Calculated properties

crystal & symmetry & case & theory & remark & result \\
\hline
NbRh3 & P63/mmc & - & r²SCAN & not checked against measurements & product of bulk resistivity and electron mean free path for current along a, with constant mean free path 9.89 ×10⁻¹⁶ Ω m²; ρ₀λ product along c (constant mean free path approximation) 8.11 ×10⁻¹⁶ Ω m²; directionally averaged resistivity–mean free path product, constant-λ approximation 9.22 ×10⁻¹⁶ Ω m² \\
transition state in the aqueous cleavage of the Al-N bond of Al(OH)2(H2O)-NHAl(OH)2(H2O) (a cluster model of AlN) by OH⁻ & - & 3 further explicit waters, etchant at 1 mol/L, hydrolysis; at this point: Al-N breaks & ωB97M-V/SMD//B3LYP-D4 & - & bond order (Wiberg) of the Al–N linkage to the departing fragment 0.13; IAO partial charge of the central Al 1.50 e; IAO atomic charge on the departing N atom -1.07 e \\
bare monoclinic WO$_3$(001) substrate & - & ordered monolayer of the amine C4H11N (R-NH2 → RNH2*, R = butyl) & optB88-vdW on rev-vdW-DF2 geometries & this kind of calculation missed its lab check & energetically most favourable coverage on a per-molecule basis, of 1.84 and 3.69 3.69 molecules/nm² \\
amorphous In-Ga-Zn oxide (In:Ga:Zn = 1:3:6) & - & hydroxyl's O at an O vacancy holding two H (charge +2) & LAK ΔSCF on r²SCAN geometries & a learned potential made the glass; some sites aren't minima in HSE06; some sites include a lasting rearrangement of the glass & O 1s XPS BE shift variability between sites (1 SD, n = 4) 0.39 eV \\
monoclinic HfO$_2$ & P2$_1$/c & substitutional magnesium impurity at the hafnium site ($\mathrm{Mg_{Hf}}$), charge -1, spin 1/2, about C1 symmetry, nucleus: Hf with 7 O at 2.03 to 2.22 Å, 2.16 Å from the atom with the most spin & DD-PBE0 on HSE06 geometries & this charge is never the stable one & Voronoi atomic spin population ρ -0.012 electrons \\
unimolecular decomposition of WCl$_2$(g) to WCl(g) and Cl(g) & - & - & PBE0-D3(BJ)//ωB97X-D3(BJ) & not checked against measurements; a ground state's spin is unsure & bond dissociation energy at 0 K 4.49 eV \\
wurtzite AlN & P63mc & N on Al's site, charge -3, spin 1/2, about C1 symmetry, nucleus: Al with 5 N at 1.83 to 2.17 Å, 1.97 Å from the atom with the most spin & DD-PBE0 on HSE06 geometries & - & ²⁷Al quadrupolar coupling constant -7.75 MHz; Voronoi atomic spin population ρ 0.001 electrons \\
the aqueous half-reaction [Cu(C3H4N2)(H2O)5]²⁺ + e⁻ ⇌ [Cu(C3H4N2)(H2O)3]⁺ + 2 H2O & - & ligand, in any protonation state: pyrazole & ωB97M-V/SMD//B3LYP-D4 with 12 explicit outer waters & the method's mean absolute error on like measurements is 0.19 V & standard electrode potential vs SHE 0.38 V \\
β-Si$_3$N$_4$(0001) with OH and NH coverages of 6.0 and 6.0 nm⁻² & - & etch step (*N)2(*NH)SiF + HF(g) + NH3(g) → (*N)(*NH)SiF2 + *NH + NH3(g) (HF breaking the Si-N back bond (to *N), with NH3 as the proton's relay), periodic slab with a lateral area of 1.50 nm² & r²SCAN+rVV10 & one edge is a state of the slab's back; the surface is metastable, as it has a lower form & HOMO level of the slab before the etch step (E$_{vac}$ = 0) -6.56 eV; vacuum-aligned LUMO level of the starting slab -1.94 eV; E$_{HOMO}$ − E$_{vac}$ of the slab (after the step, any gaseous product desorbed) -6.57 eV; lowest unoccupied eigenvalue of the reacted slab, referenced to the vacuum level, with no gas-phase products present -1.93 eV \\
cubic BAs & F-43m & C on B's site, neutral, 1 unpaired electron & GGA-PBEsol & rough, as its electronic state depends on the k-points & C-As bond length (4 nearest As atoms) 2.07 angstrom \\
wurtzite GaN & P63mc & interstitial N, net spin 1 μB at charge 0 and 0 μB at charge -1 & DD-r²SCAN & - & mass-weighted displacement ΔQ between charge states 0 and -1 1.51 amu^½ Å; largest shift in atomic position between the relaxed 0 and -1 charge states 0.11 angstrom \\
wurtzite AlN with Hf on 6.25% of the cation sites and compensating vacancies on 2.08% of the cation sites & - & (0001) film at -3% biaxial strain, one quasi-random Al44Hf3N48 cell & LDA & not checked against measurements & open-circuit longitudinal sound velocity along the c axis 10.07 km s⁻¹ \\
the gas-phase reaction C6H5NH2 + Si(OCH3)(OSiH3)3 → Si(OH)(OSiH3)3 + C6H5NHCH3 & - & second reactant: a molecular model of a methoxy group; surface modeled: silica & CCSD(T)//ωB97X-D3(BJ) & not checked against measurements & H(products) − H(reactants) at 298 K -27.3 kJ/mol \\
C & Fd-3m & substitutional copper ($\mathrm{Cu_{C}}$), charge -2, spin 1/2, about Cs symmetry, nucleus: C with 4 C at 1.52 to 1.55 Å, 3.88 Å from the atom with the most spin & r²SCAN on HSE06 geometries & - & Voronoi atomic spin population ρ 0.008 electrons \\
the aqueous cleavage of the Ge-H bond of GeH(SiH3)2-H (a cluster model of SiGe) by HF2⁻ & - & 3 further explicit waters, etchant at 1 mol/L, direct path with no adduct & ωB97M-V/SMD//B3LYP-D4 & this method missed its lab check & ΔG of the reactant complex vs. separated reactants (25 °C) 25.7 kJ/mol; Gibbs energy of the transition state relative to the separated reactants (2 Ge-F bonds form, Ge-H breaks and H transfer, 25 °C) 134.4 kJ/mol; ΔG of the product complex vs. separated reactants (25 °C) 21.9 kJ/mol \\
pair of neutral Ba and Lu atoms in vacuum & - & lowest state found, E(AB) − E(A) − E(B) & scalar-relativistic CCSD(T) & not checked against measurements & pair interaction energy at an interatomic distance of 2.2 Å 3.683 eV; pair interaction energy at an interatomic distance of 2.4 Å 1.728 eV; pair interaction energy at an interatomic distance of 2.6 Å 0.931 eV \\